Relaxed structures from a DFT study of the gas-phase protolysis Rh(C2H4)2(acac) + N2H4 → Rh(NH2NH)(C2H4)2 + Hacac; Hacac: acetylacetone (enol), acac: acetylacetonate

They can include metastable forms and fragments. Learned potentials proposed many of the starting structures.

The products' complex (9 C, 19 H, 2 N, 2 O and 1 Rh atoms, singlet), relaxed in ωB97X-D3(BJ):
33
pbc="F F F"
Rh -0.74 0.103 -1.192
C -2.173 1.297 -0.117
H -1.807 2.292 0.15
H -2.542 0.701 0.725
C -2.616 1.029 -1.421
H -2.595 1.806 -2.193
H -3.357 0.241 -1.598
C 0.753 0.952 -2.422
H 0.453 0.891 -3.474
H 1.717 0.491 -2.185
C 0.214 1.941 -1.586
H -0.479 2.685 -1.993
H 0.763 2.264 -0.695
C 2.265 -2.563 0.664
H 1.866 -3.552 0.407
H 2.661 -2.076 -0.236
H 3.085 -2.676 1.393
C 1.184 -1.719 1.284
O 0.143 -2.259 1.724
C 1.398 -0.296 1.407
H 2.289 0.157 0.973
C 0.496 0.49 2.078
C 0.652 1.965 2.271
H 0.646 2.197 3.347
H -0.205 2.481 1.814
H 1.583 2.333 1.821
O -0.597 -0.012 2.636
N -1.256 -1.858 -0.842
H -1.18 -2.255 0.09
H -1.987 -2.289 -1.396
N 0.015 -1.742 -1.445
H -0.075 -2.025 -2.419
H -0.575 -0.995 2.425
